Computed values

| crystal | space group | system | method | remark | result |
|---|---|---|---|---|---|
| orthorhombic ordered Mg0.5Zn0.5Se | Pmc21, #26 | point defect Zn_Mg, in the growth that favours it most | r²SCAN+rVV10 with HSE06 band edges | - | defect formation energy ΔHD,q (q = 0, EF = EV) 0.00 eV |
| tetragonal Al8Mn4Yb(101) surface | I4/mmm, #139 | terminated by YbMn2Al2 over Al and, on the other side, terminated by Al over Al and Mn2Al2 | r2SCAN | - | average surface energy of the two slab faces 1.59 J/m²; mean tensile surface stress averaged over in-plane directions -0.1 N/m |
| K2Zr(BO3)2 | R-3m | O vacancy | r²SCAN with HSE06 band edges | - | unpaired electron number in the q = +2 state 0.00; unpaired electron number in the q = +1 state 1; unpaired electron number in the q = 0 state 0.00; unpaired electron number in the q = -1 state 1 |
| Al2Ge2O7 | C2/c | Ge vacancy | HSE06 | further charges may be stable | (4−/2−) transition level above the valence band 4.42 eV; (4−/2−) transition level below the conduction band 1.20 eV |
| Sn4As3 | R-3m | (0001) surface, ending in Sn over As | r²SCAN+rVV10 | - | surface energy 0.5 J/m² |
| tetragonal GaNi5Se2 | I4/mmm, #139 | - | r²SCAN+rVV10 | - | Ni–Se nearest-neighbor distance 2.31 Å; Ni–Ga nearest-neighbor distance 2.50 Å; distance between nearest nickel atoms 2.50 Å |
| orthorhombic AuCuIn2S4 | Fmm2, #42 | point defect S_i | r²SCAN with HSE06 band edges | further charges may be stable | unpaired electron number in the q = +1 state 1; unpaired electron number in the q = 0 state 0.00 |
| tetragonal SBN50 (BaSrNb4O12) | P4/mmm, #123 | (211) facet, terminated by half a plane of O over 2 Nb, from the bulk band edges | r2SCAN | - | ionization energy 6.7 eV |
| orthorhombic TaW(010) surface | Cmmm, #65 | terminated by TaW over TaW | r2SCAN | - | isotropic part of the surface stress tensor (positive for tension) 3.5 N/m |
| alpha-MgPd3(114) surface | I4/mmm, #139 | terminated by MgPd3 over MgPd3 | r2SCAN | - | electron work function 4.6 eV |
| monazite-type bismuth(III) arsenate | - | point defect N_O, site 4e at 0.36 0.6 0.03 | r²SCAN with HSE06 band edges | - | unpaired electron number in the q = +1 state 2; unpaired electron number in the q = 0 state 1; unpaired electron number in the q = -1 state 0.00 |
| triclinic iron(II) pyrophosphate (Fe2P2O7) | P-1, #2 | (010) facet, terminated by 2 O over Fe, from the bulk band edges | HSE06 | - | electron affinity (EA) 1.7 eV |